Task: estimate the HSE06 result for ordered K₀.₅Li₀.₅CuCl₂ (space group I222) (remark: doubtful: two programs disagree under PBEsol).
Answer: shortest interatomic distance d_min 2.149 angstrom

Q: What does SCAN+rVV10 give for CdHg₂STe₂(1 0 0) surface (space group Imm2) (11.2 Å film) (remark: doubtful: it includes the strain energy of another functional's geometry)?
A: The surface energy is 0.29 J/m².

Task: estimate the r2SCAN result for Sc5P4Se (space group I4/m).
Answer: electronic density of states near the Fermi level (within about 0.4 eV) 0.203 states/eV per atom

Task: estimate the PBEsol result for Ga₅NPAs₃(0 1 0) surface (space group Cm) (7.6 Å film).
Answer: ionisation energy 5.20 eV